DFT results

According to GGA-PBE, Al2NP (space group P3m1) has a formation enthalpy of -0.7 eV/atom.
According to GGA-PBE, Pb2Sn2S2TeSe (space group Pmm2) (2 + 2 superlattice) has a formation enthalpy of -0.4 eV/atom.
At the r²SCAN level, NaAgIn2Se4 (space group Pc) (2 + 2 superlattice) shows a formation enthalpy of -0.8 eV/atom.
At the MACE-MPA-0 (machine-learned potential) level, PdAuSn4Bi4 (space group P2221) (periodic 2/2 multilayer) shows a formation enthalpy of -0.1 eV/atom.
At the TPSS level, Zr2TaNbN4 (space group Cm) (periodic 1/1 multilayer) (remark: doubtful: it includes the strain energy of another functional's geometry) shows a formation enthalpy of -1.4 eV/atom.
According to PET-OMat-S (machine-learned potential), Li2Mg2BiAs (space group P4mm) (periodic 1/1 multilayer) has a formation enthalpy of -0.5 eV/atom.
At the PBE+D3 level, Al3Ga3As2Sb4 (space group Pm) (periodic 1/1 multilayer) shows a formation enthalpy of -0.2 eV/atom.
At the GGA-PBE level, ZrTiN (space group Pmn21) shows a formation enthalpy of -1.2 eV/atom.